Simulation summary

Calculations on Sc3Ir2 (P-3m1) (element: Sc) with r2SCAN yield a mean Sc 2p3/2 core-level shift due to screening of 0.45 eV.